Simulation summary

LDA predicts that the (101) face of tetragonal Co4Zn in I4/m, No. 87 (film thickness 8.9 Å) has a calculated band gap of 0.00 eV.